Simulation summary

Q: What does r2SCAN+rVV10 give for the band of the Si-Si stretch of SiH2 bonded to two Si (mixed with the Si-Si stretch of SiH3 bonded to Si; motion of the slab's own bonds; one mode per cell) at the reacting site after the step Si2H6(g) → Si2H5* + H* (at two bonded surface atoms (bare Si and bare Si)) on otherwise H-covered Si(110) (1.3 nm² cell) (remark: the product may have lower forms)?
A: The mean length of the stretching bonds is 2.361 Å, the Cartesian force constant between the bond's two atoms (along the bond) is 7.9 eV/Å² and the share of the named motion in the band is 42 %.

Q: What does r2SCAN+rVV10 give for the band of the Ge-F stretch of F bonded to Ge (6 modes per cell) on fluorinated rutile GeO2(110), with 5.6 terminal F and 5.6 bridging F per nm² (1.1 nm² cell)?
A: The mean length of the stretching bonds is 1.723 Å and the Cartesian force constant between the bond's two atoms (along the bond) is 26.8 eV/Å².

Task: estimate the rev-vdW-DF2 result for the band of the O-H stretch of hydrogen-bonded OH bonded to two Al (the higher in wavenumber of 2 such; one mode per cell) at the reacting site after the step O-H* + SiMe3(NMe2) → O-SiMe3* + HNMe2 on hydroxylated α-Al2O3(0001), with 15.3 bridging OH per nm² (1.4 nm² cell) (remark: the product may have lower forms).
Answer: mean length of the stretching bonds 0.973 Å

Q: What does rev-vdW-DF2 give for the band of the Ge-H stretch of GeH3 bonded to Si (one mode per cell) at the reacting site after the step GeH4(g) → GeH3* + H* (at the two atoms of one dimer (bare Si and bare Si)) on clean Si0.5Ge0.5(001)-2×1 (2.5 nm² cell) (remark: the product may have lower forms)?
A: The mean length of the stretching bonds is 1.543 Å.

Task: estimate the DFT (PBEsol) result for the band of the antisymmetric Si-Cl stretch of Cl bonded to Si (one mode per cell) at the reacting site before the step O-SiHCl2* + H2O → O-SiHCl(OH)* + HCl (earlier: SiHCl3 binds at O-H and loses Cl as HCl) on amorphous SiO2 with 4.1 OH/nm² (1.5 nm² cell) (remark: one small patch, and a learned potential made the glass).
Answer: mean length of the stretching bonds 2.041 Å

Task: estimate the r2SCAN+rVV10 result for the band of the O-H stretch of hydrogen-bonded OH bonded to two Hf (2 modes per cell) at the reacting site before the step O-H* + WF6 → O-WF5* + HF on hydroxylated monoclinic HfO2(-111), with 2.3 terminal OH and 2.3 bridging OH per nm² (1.3 nm² cell).
Answer: mean length of the stretching bonds 0.997 Å, Cartesian force constant between the bond's two atoms (along the bond) 34.0 eV/Å² and hydrogen-bond length from H to O 1.73 Å

Q: What does DFT (PBEsol) give for the band of the N-H stretch of weakly hydrogen-bonded NH bonded to Hf and Si (one mode per cell) at the reacting site after the step N-H* + Hf(NEtMe)4 → N-Hf(NEtMe)3* + HNEtMe on β-Si3N4(0001) with 6.0 NH2 and 6.0 NH per nm² (1.5 nm² cell) (remark: the product may have lower forms)?
A: The mean length of the stretching bonds is 1.026 Å.

Task: estimate the rev-vdW-DF2 result for the band of the symmetric Si-C stretch of CH3 bonded to Si (one mode per cell) at the reacting site after the step O-H* + SiMe3(NMe2) → O-SiMe3* + HNMe2 on Ge(100)-(2×1) with coadsorbed OH and H (one pair per dimer, all OH along one edge of the dimer row) (1.3 nm² cell) (remark: the product may have lower forms).
Answer: mean length of the stretching bonds 1.874 Å